- (101)-oriented α-cristobalite SiO2 with surface fluorine at an areal density of 4.9 × 10¹⁴ cm⁻², recoil ejection of F from the surface, kick 25° from the outward normal at a random open azimuth to the F atom, which has 1 F-Si bond to the surface and is outermost, 1.63 nm² cell at 0 K: r²SCAN (remark: not checked against measurements) unrelaxed binding energy of F (cost of removal as a neutral atom, all atoms fixed) 7.06 eV
- oxygen vacancy in amorphous In–Zn–O (In:Zn = 2:1), averaged across samples: r²SCAN (remark: a learned potential made the glass; not checked against measurements) percolation barrier for migration, referenced to the deepest site, charge +2 1.12 eV
- an intermediate of the gas-phase ligand exchange Ir(acac)(CO)2 + BH3 → IrH(CO)2 + BH2OC(CH3)(CHC(CH3)(O)), singlet, with both the old and the new bonds; acac: acetylacetonate: r²SCAN-D4//ωB97X-D3(BJ) (remark: not checked against measurements) 298 K enthalpy referenced to the isolated reactants -64.2 kJ/mol
- tetragonal (P42/nmc) Hf0.5Zr0.5O2 co-doped with Y on 6.25% and Ge on 3.12% of the cation sites, with compensating vacancies on 1.56% of the O sites, zero stress, one Zr15Hf14Y2GeO63 special quasirandom structure (SQS): r²SCAN+rVV10 density ρ 7.983 g/cm3, effective polar-mode frequency 236 cm^-1